DFT results

DFT (r2SCAN) predicts that InAl5As3Bi3 in P3m1 (on the lattice of InAl5As3Sb3) has a Voigt–Reuss–Hill shear modulus of 31.92 GPa, a Young's modulus (Voigt–Reuss–Hill average) of 82.36 GPa, an elastic stiffness c11 of 113.8 GPa, an elastic stiffness c12 of 43.17 GPa and an elastic stiffness c13 of 37.39 GPa. MACE-MPA-0 (machine-learned potential) gives Y₂Zn₃O₆ in No. 160 a Voigt–Reuss–Hill shear modulus of 43.17 GPa, a Young's modulus (Voigt–Reuss–Hill average) of 115.9 GPa, an elastic stiffness c11 of 194.7 GPa, an elastic stiffness c12 of 112.1 GPa, an elastic stiffness c13 of 81.71 GPa and an elastic stiffness c33 of 170.7 GPa. SevenNet-l3i5 (machine-learned potential) predicts that SnIrBaO₆ in No. 149 has a Voigt–Reuss–Hill shear modulus of 31.91 GPa, a Young's modulus (Voigt–Reuss–Hill average) of 84.32 GPa, an elastic stiffness c11 of 159.0 GPa, an elastic stiffness c12 of 88.87 GPa, an elastic stiffness c13 of 47.64 GPa and an elastic stiffness c33 of 82.69 GPa. rev-vdW-DF2 predicts that SrBaSbCl in No. 160 has a Voigt–Reuss–Hill shear modulus of 12.74 GPa, a Young's modulus (Voigt–Reuss–Hill average) of 32.40 GPa, an elastic stiffness c11 of 45.90 GPa, an elastic stiffness c12 of 18.90 GPa and an elastic stiffness c13 of 16.89 GPa. PET-OMat-S (machine-learned potential) predicts that Mg₃FeLu₄ in No. 123 (keeping the Lu₄FeZn₃ lattice) has a Voigt–Reuss–Hill shear modulus of 31.90 GPa, a Young's modulus (Voigt–Reuss–Hill average) of 85.18 GPa, an elastic stiffness c11 of 119.1 GPa, an elastic stiffness c12 of 65.74 GPa, an elastic stiffness c13 of 76.33 GPa and an elastic stiffness c33 of 100.2 GPa. SevenNet-l3i5 (machine-learned potential) gives CuCa₂F₈ in No. 12 a Voigt–Reuss–Hill shear modulus of 18.38 GPa, a Young's modulus (Voigt–Reuss–Hill average) of 50.27 GPa, a Voigt-Reuss-Hill Poisson ratio ν_VRH of 0.367, a longitudinal sound velocity v_l (polycrystalline) of 5.166 km s⁻¹, a S-wave velocity of the polycrystalline material of 2.365 km s⁻¹ and an elastic-constant Debye temperature T_D of 332.6 K. SevenNet-l3i5+D3(BJ) (machine-learned potential) predicts that Zn₂HgCdS₄ in No. 6 (keeping the CdHgZn₂Se₄ lattice) has a Voigt–Reuss–Hill shear modulus of 20.31 GPa, a Young's modulus (Voigt–Reuss–Hill average) of 49.95 GPa, a Voigt-Reuss-Hill Poisson ratio ν_VRH of 0.230, a longitudinal sound velocity v_l (polycrystalline) of 3.542 km s⁻¹, a S-wave velocity of the polycrystalline material of 2.098 km s⁻¹ and an elastic-constant Debye temperature T_D of 234.3 K. DFT (PBEsol) predicts that ZnHg₄SeTe₄ in No. 8 (keeping the Cd₄ZnSeTe₄ lattice) has a Voigt–Reuss–Hill shear modulus of 15.50 GPa, a Young's modulus (Voigt–Reuss–Hill average) of 41.89 GPa, a Voigt-Reuss-Hill Poisson ratio ν_VRH of 0.352, a longitudinal sound velocity v_l (polycrystalline) of 2.969 km s⁻¹, a S-wave velocity of the polycrystalline material of 1.421 km s⁻¹ and an elastic-constant Debye temperature T_D of 150.6 K.